We ran GGA-PBEsol on cubic Zn7Rh [#225] (remark: without LO-TO splitting) and found that its highest-frequency Γ mode without LO–TO splitting is 227 cm-1.

We ran SevenNet-l3i5 (machine-learned potential) on Nb5Mo3 [P4/mmm] (+2% biaxial strain in the (100) plane) (remark: without LO-TO splitting) and found that its highest-frequency Γ mode without LO–TO splitting is 186 cm-1.

We ran GGA-PBEsol on trigonal HfMo3C2N2 [#164] (remark: without LO-TO splitting) and found that its highest-frequency Γ mode without LO–TO splitting is 728 cm-1.

We ran PET-OMat-S (machine-learned potential) on trigonal ordered Mg0.5Cd0.5S0.5Se0.5 [#156] (remark: without LO-TO splitting) and found that its highest-frequency Γ mode without LO–TO splitting is 291 cm-1.

We ran r2SCAN meta-GGA on tetragonal Ca4Bi2O [#139] (remark: without LO-TO splitting) and found that its highest-frequency Γ mode without LO–TO splitting is 316 cm-1.

When tetragonal TiNi2Cu [#119] is calculated with GGA-PBEsol (remark: without LO-TO splitting), the highest-frequency Γ mode without LO–TO splitting is 280 cm-1.

We ran PET-OMAD-S (machine-learned potential) on orthorhombic AuCu [#59] (remark: without LO-TO splitting) and found that its highest-frequency Γ mode without LO–TO splitting is 206 cm-1.

When trigonal LaAl2Si2 [#164] is calculated with GGA-PBEsol (remark: without LO-TO splitting), the highest-frequency Γ mode without LO–TO splitting is 371 cm-1.

We ran r2SCAN meta-GGA on orthorhombic La2CuPS5 [#46] (remark: without LO-TO splitting) and found that its highest-frequency Γ mode without LO–TO splitting is 477 cm-1.

We ran r2SCAN meta-GGA on L12 ZrAl3 [Pm-3m] (remark: without LO-TO splitting) and found that its highest-frequency Γ mode without LO–TO splitting is 334 cm-1.

We ran PET-OMat-S (machine-learned potential) on orthorhombic Ti2HfN3 [#71] (remark: without LO-TO splitting) and found that its highest-frequency Γ mode without LO–TO splitting is 569 cm-1.

When monoclinic Pt2Cu2AsPS4 [#8] (12 GPa) is calculated with r2SCAN meta-GGA (remark: without LO-TO splitting), the highest-frequency Γ mode without LO–TO splitting is 484 cm-1.

We ran HSE06 hybrid DFT on tetragonal LuZr4 [#87] (remark: without LO-TO splitting) and found that its highest-frequency Γ mode without LO–TO splitting is 164 cm-1.

When MnNi3S4 [P-43m] is calculated with PET-OMat-S (machine-learned potential) (remark: without LO-TO splitting), the highest-frequency Γ mode without LO–TO splitting is 426 cm-1.

When trigonal Ba2CdF6 [#164] (in the Ba2MgF6 lattice) is calculated with r2SCAN meta-GGA (remark: without LO-TO splitting), the highest-frequency Γ mode without LO–TO splitting is 512 cm-1.

We ran HSE06 hybrid DFT on trigonal CsInMo2O8 [#164] (remark: without LO-TO splitting) and found that its highest-frequency Γ mode without LO–TO splitting is 1012 cm-1.